First-principles data

## InGaZnO4 in a low-density amorphous state at 5.24 g/cm³, In atom (bonded to 6 O at 2.10 to 2.33 Å), melt-quench model no. 2, without defects
LAK on r2SCAN geometries results
remark: such values missed their lab check, which had only other elements; a learned potential made the glass; the sign means little, as η is near 1
¹¹⁵In C_Q: 52 MHz

## amorphous In-Ga-Zn oxide (In:Ga:Zn = 3:1:2), In atom (bonded to 5 O at 2.09 to 2.31 Å), defect-free, quenched sample 2
r2SCAN with semicore states results
remark: such values missed their lab check, which had only other elements; a learned potential made the glass
¹¹⁵In C_Q: -225 MHz

## amorphous In2O3, In atom (bonded to 6 O at 2.19 to 2.32 Å), defect-free, quenched sample 4
r2SCAN with semicore states results
remark: such values missed their lab check, which had only other elements; a learned potential made the glass
¹¹⁵In C_Q: 98 MHz

## amorphous multicomponent oxide with In, Ga and Zn cations in a mole ratio of 3:2:1, In atom (bonded to 6 O; 2.94 Å from the defect) at interstitial H (charge +1; as a hydroxyl; nearest metals Ga at 2.4 Å, In at 2.6 Å, In at 2.9 Å, In at 2.9 Å and In at 3.1 Å)
LAK on r2SCAN geometries results
remark: such values missed their lab check, which had only other elements; a learned potential made the glass; includes a lasting rearrangement of the glass
¹¹⁵In C_Q: 192 MHz

## amorphous multicomponent oxide with In, Ga and Zn cations in a mole ratio of 2:1:1, In atom (bonded to 5 O; 2.50 Å from the defect) at interstitial H (charge -1; as H on metal; nearest metals Zn at 1.7 Å, Zn at 1.7 Å, In at 2.5 Å, Ga at 3.0 Å and Zn at 3.2 Å)
LAK on r2SCAN geometries results
remark: such values missed their lab check, which had only other elements; a learned potential made the glass; usually not the lowest form at this charge
¹¹⁵In C_Q: 158 MHz

## amorphous In-Zn oxide (In:Zn = 2:1), In atom (bonded to 6 O; 3.04 Å from the defect) at interstitial H (charge +1; as a hydroxyl; nearest metals Zn at 2.3 Å, In at 2.6 Å, In at 2.7 Å, In at 2.8 Å and In at 2.8 Å)
LAK on r2SCAN geometries results
remark: such values missed their lab check, which had only other elements; a learned potential made the glass
¹¹⁵In C_Q: -180 MHz

## amorphous multicomponent oxide with In, Ga and Zn cations in a mole ratio of 1:1:2, In atom (bonded to 6 O; 3.39 Å from the defect) at an O vacancy (charge 0; the missing O was bonded to 1 In, 1 Ga and 2 Zn; nearest metals Ga at 1.7 Å, Zn at 1.7 Å, In at 1.8 Å, Zn at 2.3 Å and In at 3.4 Å)
LAK on r2SCAN geometries results
remark: such values missed their lab check, which had only other elements; a learned potential made the glass
¹¹⁵In C_Q: 358 MHz

## a-InZnO (In:Zn = 1:5), In atom (bonded to 5 O; to 6 O without the defect; 3.20 Å from the defect) at interstitial H (charge -1; as H on metal; nearest metals Zn at 1.7 Å, Zn at 1.9 Å, In at 2.5 Å, Zn at 2.6 Å and Zn at 2.7 Å)
HSE06 on r2SCAN geometries results
remark: such values missed their lab check, which had only other elements; a learned potential made the glass; usually not the lowest form at this charge
¹¹⁵In C_Q: 144 MHz